At the PBEsol level, orthorhombic Ti3NiN (Cmcm) (on the lattice of Zr3NiN) (remark: without LO-TO splitting) shows a highest phonon wavenumber at q = 0 (without LO–TO splitting) of 413 cm-1.
At the PBEsol level, monoclinic MgCdZn2TeSe3 (Cm) shows a wavenumber of the lowest-lying optical phonon at the Brillouin zone centre (negative if imaginary) of 52.35 cm-1.
According to PET-OMat-S (machine-learned potential), rhombohedral CoPtSi4 (R-3m) has a wavenumber of the lowest-lying optical phonon at the Brillouin zone centre (negative if imaginary) of 81.60 cm-1.
According to r²SCAN, tetragonal Ta3Ti2 (I4/mmm) has a ΔHf of 0.11 eV atom⁻¹.
At the HSE06 level, SrLuPt2Ga2 (P-3m1) shows a cell volume per atom of 21.6 Å³/atom.
At the RPA@r²SCAN level, tetragonal WNi (P4/mmm) shows a ΔHf of 0.13 eV atom⁻¹.
At the MACE-MPA-0 (machine-learned potential) level, tetragonal TiVGe (I4/mmm) (+1% uniaxial strain along [100]) shows a cell volume per atom of 15.2 Å³/atom.
At the PBEsol level, tetragonal Y2ScMg (P4mm) shows a product of resistivity and electron mean free path, averaged over directions of 14.80 10⁻¹⁶ Ω m², a resistivity–mean free path product in the basal plane of 15.70 10⁻¹⁶ Ω m², an out-of-plane (c-axis) ρλ product of 13.28 10⁻¹⁶ Ω m², a Poisson's ratio νH in the Hill approximation of 0.315, a polycrystalline longitudinal sound velocity of 4.256 km/s and an aggregate shear-wave velocity VS of 2.213 km/s.
According to PBEsol, BaClBr (Pnma) (remark: without LO-TO splitting) has a highest phonon wavenumber at q = 0 (without LO–TO splitting) of 166 cm-1.
At the PBEsol level, Ta2NbCN2 (Pm) (+4.5% shear strain between [100] and [010]) shows a near-Fermi-level density of states (DOS, window half-width ≈ 0.2 eV) of 0.231 states/eV per atom, a total energy per atom referenced to zero strain of 11.10 meV per atom and a shearing stress (τ) of 6.882 GPa.
At the r²SCAN level, SnGe2SeTeS (Cm) (remark: doubtful: it relaxed to a cell whose proportions differ from the given one's by over 8%) shows a cell volume per atom of 26.4 Å³/atom.
At the mBJ level, tetragonal Ba2ScAgO4 (P4/mmm) shows a mh* (harmonic average over directions) of 1.162 mₑ.
According to WC, trigonal Al2Tl2SSe3 (P3m1) (-2% biaxial strain in the (0001) plane) has a total energy per atom referenced to zero strain of 7.014 meV per atom and an avg. in-plane stress (+ = tension) of -2.504 GPa.
At the PET-OMat-S (machine-learned potential) level, triclinic Cu2CdGeSe3S (P1) shows a shear modulus (VRH average) of 23.21 GPa, an isotropic Young's modulus in the Voigt–Reuss–Hill (VRH) scheme of 61.46 GPa, a maximum zone-centre vibrational frequency of the computational cell of 301.7 cm-1, a mixing enthalpy with respect to I-4 Cu2CdGeSe4 and I-4 Cu2CdGeS4 of 2.814 meV per atom, a Poisson's ratio νH in the Hill approximation of 0.324 and a polycrystalline longitudinal sound velocity of 4.123 km/s.
At the r²SCAN level, cubic Nb3Rh (Pm-3n) (-2% biaxial strain in the (111) plane) shows a wavenumber of the lowest-lying optical phonon at the Brillouin zone centre (negative if imaginary) of 108.0 cm-1.
According to PBEsol, tetragonal Ba2RuRhPb2 (P-4m2) (remark: without LO-TO splitting) has a highest phonon wavenumber at q = 0 (without LO–TO splitting) of 172 cm-1.
At the HSE06 level, triclinic Cd2Mg3ZnS6 (P1) shows a calculated Eg (direct) of 3.305 eV, a mh* (harmonic average over directions) of 0.626 mₑ, a shear modulus (VRH average) of 21.80 GPa, an isotropic Young's modulus in the Voigt–Reuss–Hill (VRH) scheme of 58.49 GPa, a Poisson's ratio νH in the Hill approximation of 0.341 and a polycrystalline longitudinal sound velocity of 5.214 km/s.
According to HSE06, tetragonal RbNa2CuS2 (I4/mmm) has a calculated Eg (direct) of 3.496 eV.
At the HSE06 level, hexagonal Cu3Ag3Al2 (P-62m) (remark: doubtful: it includes the strain energy of another functional's geometry) shows a ΔHf of -0.09 eV atom⁻¹.
At the HSE06 level, RbAgAlF6 (C2) shows a calculated band-gap energy of 0.00 eV.
At the SCAN+rVV10 level, tetragonal Pb2Hg2ZnS5 (I-4m2) (remark: doubtful: it includes the strain energy of another functional's geometry) shows a ΔHf of -0.37 eV atom⁻¹.
At the PET-OMat-S (machine-learned potential) level, tetragonal SrHfNiAs2 (I-4m2) (remark: without LO-TO splitting) shows a highest phonon wavenumber at q = 0 (without LO–TO splitting) of 238 cm-1.
At the MS2 level, tetragonal CaAu2Ag2 (I4/mmm) shows a calculated band-gap energy of 0.00 eV.
According to HSE06, Mg2SbH (P4/nmm) has a near-Fermi-level density of states (DOS, window half-width ≈ 0.2 eV) of 0.038 states/eV per atom.
At the PET-OMat-S (machine-learned potential) level, orthorhombic BaSrCo2Ga2Sn4 (Amm2) (remark: without LO-TO splitting) shows a highest phonon wavenumber at q = 0 (without LO–TO splitting) of 246 cm-1.
At the SOGGA11 level, tetragonal In5PAs4 (I-4m2) shows an elastic stiffness constant C44 of 25.92 GPa, a Poisson's ratio νH in the Hill approximation of 0.349, an empirical-model Hv of 2.874 GPa, a polycrystalline longitudinal sound velocity of 3.941 km/s, an aggregate shear-wave velocity VS of 1.897 km/s and a Debye temperature ΘD from the average sound velocity of 208.1 K.
At the LDA level, rhombohedral KN3 (R-3m) shows a ΔHf of -0.50 eV atom⁻¹. When KN3 (I4/mcm) is measured, the formation enthalpy is -0.33 kcal/mol.
According to r²SCAN, MgPb3SnS5 (R3m) (-3.6% uniaxial strain along [0001]) has a total energy per atom referenced to zero strain of 6.526 meV per atom and a uniaxial stress σ (positive in tension) of -2.284 GPa.
According to r²SCAN+rVV10, monoclinic AlB2N3 (Cm) has a calculated Eg (direct) of 3.858 eV.
According to LDA, TiV2C (Cmcm) has a near-Fermi-level density of states (DOS, window half-width ≈ 0.2 eV) of 0.760 states/eV per atom.
At the r²SCAN level, orthorhombic Ta5Nb3Pt2 (Amm2) shows a mass per unit volume of 15.00 g/cc, a mean nearest-neighbour distance of 2.775 Å, a unit-cell parameter a of 3.552 Å, a lattice constant b of 4.384 Å, a c of 22.38 Å and a mean nearest-neighbour (NN) distance of tantalum for a coordination number of 14 of 3.045 Å.
At the LDA level, CdSnSeO6 (P312) shows a shear modulus (VRH average) of 55.40 GPa, an isotropic Young's modulus in the Voigt–Reuss–Hill (VRH) scheme of 146.1 GPa, an elastic stiffness constant C11 of 284.1 GPa, an elastic stiffness constant C12 of 142.7 GPa and an elastic stiffness constant C13 of 74.32 GPa.